First-principles data

Ca₂CuO₂Br₂, nanosheet by DFT (PBEsol) → work function φ 5.5 eV
TiHf2O6 (C222) by optB88-vdW → E_f -3.4 eV atom⁻¹